Calculated properties

crystal & method & remark & charge-neutral formation energy, Mo-rich limit, C from graphite [eV] & charge-neutral formation energy, S-rich limit, C from graphite [eV] \\
\hline
single C-for-S substitution in a freestanding 2H-MoS$_{2}$ monolayer strained in plane to ε$_{xx}$ = ε$_{yy}$ = +2% & rev-vdW-DF2 & a lower bound, as the guest's own compounds aren't counted; not checked against measurements & 2.41 & 3.73 \\